DFT results

Q: What does r2SCAN+rVV10 give for Lu-doped antipolar orthorhombic Pbca HfO2 with 6.25% Lu on the cation sites and 1.56% charge-compensating O vacancies on the O sites (clamped to the polar phase's (001) plane at -2% biaxial strain, in its own lowest orientation, one quasi-random Hf30Lu2O63 cell)?
A: The effective coordination number of Lu is 6.4, the mean bond length of Lu is 2.214 Å, the effective coordination number of Hf is 6.7, the mean bond length of Hf is 2.131 Å, the effective coordination number of O is 3.4 and the mean bond length of O is 2.132 Å.